First-principles data

With r²SCAN, we obtain for Rh3Pt2Ni [C2/m] a mean distance from the Rh site to its 12 nearest neighbours of 2.702 Å.
With GGA-PBEsol, we obtain for Fe3RhNi8 [C2/m] a mean distance from the Rh site to its 12 nearest neighbours of 2.509 Å.